Calculated properties

With DFT (r2SCAN), we obtain for a (010)-oriented slab of VMo<sub>2</sub> (≈11-Å-thick layer, film plane {110} in the underlying cubic frame, outermost V exchanged for Cr) a mean density of states in a window of roughly ±0.2 eV centred on E<sub>F</sub> of 0.767 states/eV per atom.
Calculations on the (101) surface of Ti5WRu4 [P4/mmm] (9.0 Å film) with optB88-vdW yield a mean density of states in a window of roughly ±0.2 eV centred on E<sub>F</sub> of 0.667 states/eV per atom.
With optB88-vdW, we obtain for the (010) surface plane of Pd<sub>6</sub>Ag<sub>5</sub>Bi [Cmmm] (slab thickness = 6.2 Å) (remark: doubtful) a mean density of states in a window of roughly ±0.2 eV centred on E<sub>F</sub> of 0.271 states/eV per atom.
With DFT (r2SCAN), we obtain for the (001) surface plane of CaNi<sub>4</sub>Sb<sub>2</sub> [P4<sub>2</sub>/mnm] (slab thickness = 9.8 Å) a mean density of states in a window of roughly ±0.2 eV centred on E<sub>F</sub> of 0.928 states/eV per atom.
With DFT (r2SCAN), we obtain for the (100) surface of ScPd4Au3 [I4/mmm] (6.1 Å film) a mean density of states in a window of roughly ±0.2 eV centred on E<sub>F</sub> of 0.379 states/eV per atom.
With DFT (r2SCAN), we obtain for a (100)-oriented slab of Cu<sub>8</sub>Al (thickness ≈ 8 Å, indexed as {110} in the underlying cubic cell) (remark: doubtful) a mean density of states in a window of roughly ±0.2 eV centred on E<sub>F</sub> of 0.279 states/eV per atom.
Calculations on the (001) surface plane of TiNb [P4/nmm] (slab thickness = 19.3 Å) with DFT (PBEsol) yield a mean density of states in a window of roughly ±0.2 eV centred on E<sub>F</sub> of 1.505 states/eV per atom.
With hybrid DFT (HSE06), we obtain for Sr<sub>3</sub>Ca<sub>4</sub> [I4/mmm] a mean density of states in a window of roughly ±0.2 eV centred on E<sub>F</sub> of 1.094 states/eV per atom.
Calculations on the (100) surface plane of Fe<sub>5</sub>Rh [C2/m] (slab thickness = 8.6 Å) with hybrid DFT (HSE06) yield a mean density of states in a window of roughly ±0.2 eV centred on E<sub>F</sub> of 0.322 states/eV per atom, a degree of spin polarisation around E<sub>F</sub> of -24.66 % and a largest single-site spin moment (m<sub>max</sub>) of 3.385 μB.
With DFT-LDA, we obtain for the (100) surface plane of AgAl<sub>3</sub> [P4/nmm] (slab thickness = 7.2 Å) (remark: doubtful) a mean density of states in a window of roughly ±0.2 eV centred on E<sub>F</sub> of 0.471 states/eV per atom.
Calculations on SrRu<sub>2</sub>Ge<sub>2</sub> [I4/mmm] with DFT (PBEsol) yield a mean density of states in a window of roughly ±0.2 eV centred on E<sub>F</sub> of 0.470 states/eV per atom.
Calculations on the (110) surface plane of V<sub>3</sub>W<sub>6</sub>Cr<sub>2</sub> [C2/m] (slab thickness = 8.5 Å) with hybrid DFT (HSE06) yield a mean density of states in a window of roughly ±0.2 eV centred on E<sub>F</sub> of 0.574 states/eV per atom.
With r2SCAN+SOC, we obtain for WC-type HfS a mean density of states in a window of roughly ±0.2 eV centred on E<sub>F</sub> of 0.067 states/eV per atom.
Calculations on the (110) surface plane of LaGa<sub>4</sub>Al [Cmcm] (slab thickness = 4.3 Å) with DFT (PBEsol) yield a mean density of states in a window of roughly ±0.2 eV centred on E<sub>F</sub> of 0.462 states/eV per atom.
Calculations on the (010) surface plane of NiCu<sub>5</sub> [Amm2] (slab thickness = 5.0 Å) with r2SCAN+rVV10 yield a mean density of states in a window of roughly ±0.2 eV centred on E<sub>F</sub> of 0.459 states/eV per atom.
Calculations on the (001) surface of VNiGe [Pnma] (7.0 Å film) with hybrid DFT (HSE06) yield a mean density of states in a window of roughly ±0.2 eV centred on E<sub>F</sub> of 0.417 states/eV per atom.
With DFT (PBEsol), we obtain for the (100) surface of Fe2Pd6Cu [Fmmm] (5.8 Å film) a mean density of states in a window of roughly ±0.2 eV centred on E<sub>F</sub> of 0.768 states/eV per atom and a largest single-site spin moment (m<sub>max</sub>) of 3.307 μB.
Calculations on the (11-20) surface plane of SrPtZn [P-6m2] (slab thickness = 4.3 Å) with hybrid DFT (HSE06) (remark: doubtful) yield a mean density of states in a window of roughly ±0.2 eV centred on E<sub>F</sub> of 0.326 states/eV per atom.
With hybrid DFT (HSE06), we obtain for the (001) surface of Ca5Pd2 [C2/c] (3.8 Å film) a mean density of states in a window of roughly ±0.2 eV centred on E<sub>F</sub> of 0.439 states/eV per atom.
With TM, we obtain for the (100) surface plane of MgTiNi [P4/nmm] (slab thickness = 6.0 Å) a mean density of states in a window of roughly ±0.2 eV centred on E<sub>F</sub> of 0.725 states/eV per atom.
Calculations on the (101) surface of V3Cr2Ru [P4/mmm] (11.0 Å film) with DFT (PBEsol) yield a mean density of states in a window of roughly ±0.2 eV centred on E<sub>F</sub> of 0.960 states/eV per atom.
With HSE03, we obtain for a (010) film of SrAg2In5 (about 12 Å thick (on the ordered crystal's own axes), with Ga for the outermost In) a mean density of states in a window of roughly ±0.2 eV centred on E<sub>F</sub> of 0.353 states/eV per atom.
With DFT (r2SCAN), we obtain for TiMo<sub>8</sub> [I4/mmm] a mean density of states in a window of roughly ±0.2 eV centred on E<sub>F</sub> of 0.493 states/eV per atom.
With r2SCAN+SOC, we obtain for the (110) surface of Ta3Mo [Imma] (7.9 Å film) a mean density of states in a window of roughly ±0.2 eV centred on E<sub>F</sub> of 1.063 states/eV per atom.